DFT results

reaction Ta((CH3)3CN)(N(CH3)2)N* → Ta((CH3)3CN)(N(CH3)2)* + N* on N-terminated ε-TaN(10-11) by rev-vdW-DF2 -> Ta-N distance in the transition state (breaking bond) 3.05 Å, magnitude of the transition state's imaginary frequency (rigid slab) 104 cm-1, net Bader charge on the adsorbate in the transition state -0.77 e, zero-point correction to the forward barrier 0.00 eV